With AK13, we obtain for AgLiCdSiS₄ in I4̄ a CBM effective mass of 0.44 m_0.
Calculations on MgTaRuIr in F4̄3m with r2SCAN meta-GGA yield a lattice parameter a of 6.238 Å, a mass density of 13.64 g/cm³ and an average nearest-neighbor distance of 2.701 Å.